Formula & Space group & Functional & net spin moment [μB per atom] \\
\hline
W-Co-Al compound W$_2$Co$_5$Al$_3$ & I4/m & r2SCAN & 0.60 \\